DFT results

When monoclinic Ba4Si2Te7S (space group Pm, no. 6) is calculated with r2SCAN, the hole mass (harmonic mean over directions) is 0.967 m_e and the energy of mixing from Ba2SiS4 and Ba2SiTe4 in the Ama2 structure is -19.73 meV/atom.

We ran r2SCAN on cubic Mg8Si3Ge (space group Pm-3m, no. 221) and found that its hole mass (harmonic mean over directions) is 0.241 m_e, its shear modulus (Hill average) is 51.30 GPa, its Young's modulus (Hill average) is 119.1 GPa, its energy of mixing from Mg2Ge and Mg2Si in the Fm-3m structure is -0.048 meV/atom, its Poisson's ratio (Hill average) is 0.161 and its longitudinal speed of sound in a polycrystal is 7.437 km/s.

When B12SbP (space group R3m) is calculated with PBEsol, the hole mass (harmonic mean over directions) is 0.651 m_e, the shear modulus (Hill average) is 158.2 GPa, the Young's modulus (Hill average) is 368.8 GPa, the highest zone-centre vibration of the computed cell is 1000 cm⁻¹, the energy of mixing from B6Sb and B6P in the R-3m structure is 24.16 meV/atom and the Poisson's ratio (Hill average) is 0.166.